A Ga atom (bonded to 4 O; 3.06 Å from the defect) at interstitial H (charge -1; as H on metal; nearest metals Ga at 1.6 Å, Zn at 1.7 Å, Ga at 3.1 Å, Ga at 3.1 Å and Ga at 3.1 Å) in low-density amorphous InGaZnO4 (5.53 g/cm³) was studied in HSE06 on r2SCAN geometries (remark: such values missed their lab check; a learned potential made the glass; usually not the lowest form at this charge), where its quadrupole coupling C_Q of ⁷¹Ga equals 16.9 MHz.

the reaction CCHCHCH(C)O* → CCHCHCHO* + C* on Ru(10-11) was studied in optB88-vdW//rev-vdW-DF2 (remark: not checked against measurements), where its reaction energy (each species adsorbed separately) equals -1.09 eV.

Within HSE06-D3(BJ)//r2SCAN+rVV10, the reaction O-[C3H9Si]* + MoOF4 → O-MoOF3* + [C3H9Si]F at a full inhibitor layer of (dimethylamino)trimethylsilane (bound by SiMe3(NMe2) + H* → SiC3H9* + C2H7N; 2.8 per nm²) on amorphous SiO2 with 4.1 OH/nm² (supercell area of 1.45 nm²) (remark: not checked against measurements; one patch of a glass that a learned potential made; the separated products may be too high; the slab has a lower form) is found to have a reaction energy (from the separated reactants to the separated products) of 0.04 eV.

Within PBE0-D3(BJ)/SMD//B3LYP-D4, the aqueous cleavage of the Si-O bond of Si(OH)F2-OSiH3 (a cluster model of SiO2) by water (helped by H2PO4⁻) (3 further explicit waters, etchant at 1 mol/L, associative path) (remark: this method missed its lab check) is found to have a Gibbs energy of the fourth transition state relative to the separated reactants (Si-O breaks, 25 °C) of 35.0 kJ/mol and a Gibbs energy of the product complex relative to the separated reactants (25 °C) of -0.2 kJ/mol.

Within HSE06 on r2SCAN geometries, an O atom (bonded to 3 In and 1 Ga; 3.07 Å from the defect) at interstitial H (charge -1; as a hydroxyl; nearest metals In at 2.6 Å, In at 2.6 Å, In at 2.7 Å, Ga at 2.8 Å and Ga at 2.9 Å) in amorphous InGaO_x (In/Ga = 3/1) (remark: such values missed their lab check; a learned potential made the glass; it may ionize in a larger cell; metals trap two of the electrons, and in HSE06 such forms are almost never as stable as charge +1) is found to have a quadrupole coupling C_Q of ¹⁷O of -2.58 MHz.

Within r2SCAN, an H atom (neighbours Zn at 1.61 Å (which has 3 O), In at 2.17 Å (5 O); nearest O at 2.42 and 2.53 Å) at interstitial H (charge -1; as H on metal; nearest metals Zn at 1.6 Å, In at 2.2 Å, Ga at 2.2 Å, Ga at 3.3 Å and Zn at 3.6 Å) in amorphous indium gallium zinc oxide with an atomic ratio of In:Ga:Zn = 1:2:1 (remark: such values missed their lab check, which had only other elements; a learned potential made the glass; usually not the lowest form at this charge; includes a lasting rearrangement of the glass) is found to have a quadrupole coupling C_Q of ²H of 0.063 MHz and a field-gradient asymmetry η of 0.31.

H atom loss from gaseous TiH2F to form TiHF was studied in r2SCAN-D4//ωB97X-D3(BJ) (remark: not checked against measurements), where its bond dissociation energy at 0 K equals 2.65 eV.

Within rev-vdW-DF2//r2SCAN+rVV10, the reaction Si2H6(g) → Si2H5* + H* (dissociative adsorption) at two bonded surface atoms (bare Si and bare Si) on otherwise H-terminated Si(110) (surface supercell of 1.25 nm²) (remark: not checked against measurements) is found to have an adsorption energy before reaction (negative if bound) of -0.48 eV and a reaction energy (from the separated reactants to the product) of -2.21 eV.

Within PBE0-D3(BJ)/SMD//B3LYP-D4 with no outer waters and a literature proton hydration energy, the aqueous equilibrium [VO2Cl(OH)]⁻ + Cl⁻ + H⁺ ⇌ [VO2Cl2]⁻ + H2O (remark: not checked against measurements, and ωB97M-V/SMD's mean absolute error on binding constants is 8.1 log units) is found to have a log10 of the equilibrium constant at 25 °C of 7.8.

the post-reaction complex of the ligand exchange TiBr4 + AlH(CH3)2 → TiHBr3 + Al(CH3)2Br in the gas phase (singlet state) was studied in ωB97M-V//ωB97X-D3(BJ) (remark: not checked against measurements), where its enthalpy at 298 K relative to the separated reactants equals -89.0 kJ/mol.

Within r2SCAN+rVV10, butanethiol adsorbed on clean Co(0001) surface (supercell area of 0.84 nm²) is found to have a shortest distance from the molecule's S to the surface's Co of 2.20 Å and a net Bader charge of the adsorbed molecule of -0.09 e.

Within PBEsol on HSE06 geometries, a pair made of a missing Si atom and an O atom occupying a C lattice site in β-SiC (3C polytype, charge 0, spin 1, about C3v symmetry, nucleus: Si with 4 C at 1.83 to 1.91 Å, 1.83 Å from the atom with the most spin, mean of 6 alike) is found to have a net spin on the atom (in its Voronoi cell) of 0.014 electrons.

the association complex formed by WCl6 and AlH3 in the gas phase before they exchange ligands to yield WHCl5 and AlH2Cl (singlet state) was studied in ωB97X-D3(BJ), where its W-Cl distance (bond that the reaction breaks) equals 2.40 Å, its W-Cl Mayer bond order (bond that the reaction breaks) equals 0.80, its Al-H distance (bond that the reaction breaks) equals 1.60 Å, its Al-H Mayer bond order (bond that the reaction breaks) equals 0.94, its W-H distance (bond that the reaction forms) equals 3.87 Å and its W-H Mayer bond order (bond that the reaction forms) equals 0.00.

Within r2SCAN, In-doped Ge (Fd-3m, 3.12 at.% substitutional In, 1.4×10²¹ cm⁻³) (periodic arrangement of neutral dopant atoms, undoped bulk r2SCAN cell dimensions, without spin-orbit coupling, E_CBM evaluated at L) (remark: the same calculation in HSE06 missed its lab check) is found to have a rise of the absorption edge of 0.797 eV, an optical effective mass of the holes of 0.317 m_e and a unscreened plasma energy of 2.44 eV.

oxygen vacancy (V_O) in amorphous indium zinc oxide with In:Zn = 1:3 (simulation cell of 153 atoms, sample ID 4) was studied in HISS + transition-state theory with r2SCAN prefactors (remark: a learned potential made the glass; not checked against measurements), where its activation energy of the defect's diffusivity (charge +2, 100 to 400 °C) equals 1.18 eV and its log10 of the diffusivity's Arrhenius prefactor in cm²/s (charge +2, 100 to 400 °C) equals -2.3.

A C atom (bonded to 3 H and N; one of 6 alike) of intact adsorbed HfCp(NMe2)3 on clean Cu(111) surface (surface coverage 0.67 nm⁻²) was studied in RPBE ΔSCF on r2SCAN+rVV10 geometries (remark: its lab check passed, but had no case like this), where its core-level C 1s binding energy (from the Fermi level, calibrated to one measured line) equals 285.59 eV.

The reaction O-H* + MoO2Cl2 → O-MoO2Cl* + HCl (first ligand exchange) on OH-terminated anatase TiO2(001) with 4.7 terminal OH groups per nm² (surface supercell of 1.28 nm²) was studied in RPBE//r2SCAN+rVV10 (remark: not checked against measurements; a more strongly bound state lies off this path), where its adsorption energy before reaction (negative if bound) equals 0.03 eV.

Within rev-vdW-DF2, an ordered monolayer of the phosphonic acid C12H11O3P (R-PO(OH)2 → RPO3H* + ½ H2, R = biphenyl-4-yl) on bare Mo(110) surface (surface density 4.77 molecules per nm², 2 in each cell) (remark: not checked against measurements) is found to have a reaction energy per molecule (from the uncoated surface and the gas, negative if favourable) of -3.61 eV, a reaction energy per area (from the uncoated surface and the gas, negative if favourable) of -17.2 eV/nm² and a work function of the uncoated surface of 4.83 eV.

Within r2SCAN-D4//ωB97X-D3(BJ), gaseous PH2Cl (name: chlorophosphine) (remark: this method's mean absolute error is over its lab check's limit) is found to have a vertical ionization energy of 10.01 eV.

Within PBEsol on r2SCAN+rVV10 geometries, a T-phase (P42/nmc) Hf0.5Zr0.5O2 (101) film with 3 layers of metal ions and vacuum on both sides (Miller indices referred to a 3.6 × 3.6 × 5.2 Å cell, alternating Hf and Zr planes, 4 H2O adsorbed per 45 Å² cell on each surface) (remark: not checked against measurements; it may have no barrier to the lower form; sensitive to the arrangement of H; only metastable) is found to have a magnitude of the difference between its faces' vacuum levels of 0.02 eV.

Within r2SCAN, fluorine substituting for oxygen in amorphous indium gallium zinc oxide (In:Ga:Zn = 4:2:3) (site: O, original bonds: In 2.09/2.19/2.24/2.28 Å, Fermi level: CBM, reference states: ½F2 and ½O2) (remark: a learned potential made the glass; not checked against measurements; one site in one model) is found to have a formation energy (charge +1) of -1.69 eV.

Within r2SCAN + a Boltzmann size-effect model, Ni3Sn (Pmmn) ((100) top surface, current along [001], single crystal with fully diffuse surfaces, with the a axis shorter than b) (remark: not checked against measurements; its bulk resistivity comes from a calculation that missed its lab check) is found to have a square-wire resistivity at 295 K (5 nm wide) of 28.8 μΩ cm, a square-wire resistivity at 295 K (10 nm wide) of 17.8 μΩ cm and a square-wire resistivity at 295 K (20 nm wide) of 12.3 μΩ cm.

Within rev-vdW-DF2, H abstraction from adsorbed cyclopentadiene by the Ni(111) surface to form Cp(ads) and H(ads) (remark: this method missed its lab check) is found to have an activation barrier from the adsorbed reactant of 0.26 eV and an energy of the transition state relative to the gas-phase reactant of -1.47 eV.

Within HSE06-D3(BJ)//r2SCAN+rVV10, the reaction Al* + 3 F* + 3 HNMe2(g) → Al vacancy + Al(NMe2)3(g) + 3 HF(g) at a top Al atom (originally bonded to 2 O and 2 F) on amorphous-phase Al2O3, θ(F) = 7.2 nm⁻² (cell area 1.11 nm²) (remark: r2SCAN+rVV10 missed its lab check on which materials etch; one patch of a glass that a learned potential made; the surface is metastable, as it has a lower form) is found to have an overall reaction energy per atom removed of 6.19 eV.